Calculated properties

* α-cristobalite SiO₂(101) surface with 4.9 single silanol groups per nm², surface O atom (bonded to Si, and to Mg of the adsorbate; 0.3 Å below the adsorbate-free surface's top heavy atom) beside the adsorbed product of the step Mg-O-H* + Hf(NMe2)4 → Mg-O-Hf(NMe2)3* + HNMe2 (earlier: MgCp2 binds at O-H and loses Cp as CpH, then H2O replaces the grafted group's Cp with OH, releasing CpH), coverage 0.61 per nm²: HSE06 ΔSCF on r2SCAN+rVV10 geometries (remark: its lab check passed, but had no case like this; the product may have lower forms) O 1s XPS peak position on a binding-energy scale zeroed at the adsorbate-free surface's vacuum level and calibrated with one measured line 535.73 eV, O 1s binding energy shift relative to the substrate peak -2.23 eV